First-principles data

SnO2 (C2/m) by DFT (PBEsol) => E_f -1.69 eV/atom; vs lab value: SnO2 (tetragonal, P42/mnm): formation enthalpy = -580.7 kJ/mol, or -2.006 eV/atom (298 K)
ZnSnBi2 (I-42d) by SG4 (remark: doubtful: it includes the strain energy of another functional's geometry) => E_f 0.15 eV/atom
Ba2Au4AlGe3 (P-4m2) by vdW-DF3-opt2 (remark: doubtful: it includes the strain energy of another functional's geometry) => E_f -0.56 eV/atom
ordered InP0.5Sb0.5 (P21/m) by hybrid DFT (HSE06) (remark: doubtful: it includes the strain energy of another functional's geometry) => E_f 0.11 eV/atom
Ba2SiSe4 (P21/m) by DFT (PBEsol) => E_f -1.47 eV/atom
In3Ga4P7 (R3m) by r2SCAN+SOC (remark: doubtful: it includes the strain energy of another functional's geometry) => E_f -0.42 eV/atom
ordered K1.5Rb0.5Al2As2O (P1) by PBEsol+D3(BJ) (remark: doubtful: it includes the strain energy of another functional's geometry) => E_f -1.20 eV/atom
Y4N3 (I4/mmm) by SOGGA (remark: doubtful: it includes the strain energy of another functional's geometry) => E_f -1.55 eV/atom